DFT results

1. SnPb5Se8 in C2/m: DFT (LDA) (remark: doubtful: it includes the strain energy of another functional's geometry) energy relative to the composition-weighted average of Sn3Se4 and Pb3Se4 in their R-3m forms 14.36 meV per atom